First-principles data

[r2SCAN+rVV10] CuAl(001)/KMgF3(100) (remark: this method failed a lab check: work of separation): work of separation W_sep = 0.734 J m⁻²
[r2SCAN+rVV10] SiGe(110)/Ge(100), lattice match 3: work of separation W_sep = 1.92 J m⁻², shortest interfacial contact distance = 2.40 Å, interfacial dipole = 0.113 eV
[r2SCAN+rVV10] Pbam Bi2Al4O9(100) on F-43m LiAlGe(110): work of separation W_sep = 1.16 J m⁻², shortest interfacial contact distance = 1.76 Å, interfacial dipole = -0.630 eV
[r2SCAN+rVV10] monoclinic MoO2(10-1)/WC(11-20), lattice match 2: work of separation W_sep = 4.58 J m⁻², shortest interfacial contact distance = 2.06 Å, contact potential difference = 0.00270 eV
[r2SCAN+rVV10] TaN(10−10) (tungsten carbide structure)/In(101) interface: work of separation W_sep = 1.24 J m⁻², work of adhesion (capped at twice the metal surface energy) = 1.03 J m⁻², equilibrium wetting angle θeq = 0 deg, interfacial distance = 2.34 Å
[r2SCAN+rVV10] Hf3Si2(100)/WC(10-11): work of separation W_sep = 4.31 J m⁻², shortest interfacial contact distance = 2.08 Å, contact potential difference = -0.743 eV
[r2SCAN+rVV10] tetragonal HfO2(100)/ScAlO3(100), lattice match 2: work of separation W_sep = 2.50 J m⁻², shortest interfacial contact distance = 1.92 Å, interfacial dipole = -0.216 eV
[r2SCAN+rVV10] Pnma TiSi(001) on P4/ncc Sr3SiO5(101) (remark: this method failed a lab check: work of separation): work of separation W_sep = 1.65 J m⁻²
[r2SCAN+rVV10] AuZn(110)/TiN(100): work of separation W_sep = 1.46 J m⁻², shortest interfacial contact distance = 2.31 Å, contact potential difference = 2.12 eV
[r2SCAN+rVV10] NbRu(101)/ErAuSn(100) (remark: this method failed a lab check: work of separation): work of separation W_sep = 2.56 J m⁻²
[r2SCAN+rVV10] Al(111)/TaNi3(001): work of separation W_sep = 4.11 J m⁻², shortest interfacial contact distance = 2.30 Å, contact potential difference = -0.753 eV
[r2SCAN+rVV10] BeO(10−10) (wurtzite type)/Pb(001) interface (remark: this method failed a lab check: a work of adhesion's change between two substrates): work of separation W_sep = 0.350 J m⁻², work of adhesion (capped at twice the metal surface energy) = 0.351 J m⁻², equilibrium wetting angle θeq = 104 deg